Calculated properties

formula  space group  system  theory  remark  net spin magnetic moment per cell [μ_B]  largest on-site spin moment [μ_B]
wurtzite CdTe  P63mc  Ga substituting for Cd, 1 in 18  r²SCAN  doubtful  0.500  0.122
orthorhombic ZrTaCr2O8  Cmmm, no. 65  neutral oxygen-site vacancy (V_O) (next to 2 Cr and 1 Zr), supercell of 24 atoms  HSE  -  12  2.864